DFT results

With r²SCAN+rVV10, we obtain for pseudomorphic Al on clean cubic TaN(100) (3 ML) (remark: includes a change of the substrate itself; a soft, vacancy-free slab, unlike the real crystal) a Bader charge per atom in the first layer of 0.56 e.